When N5ScY4 (I4/m) is calculated with PBEsol, the C44 is 129.5 GPa, the Voigt-Reuss-Hill Poisson ratio ν_VRH is 0.201, the speed of sound (longitudinal, polycrystalline) is 7.854 km/s, the S-wave velocity of the polycrystalline material is 4.803 km/s and the elastic-constant Debye temperature TD is 659.6 K.
We ran MGGAC on Br4Hf3N4Ti (Pm) and found that its average electron effective mass is 1.18 mₑ.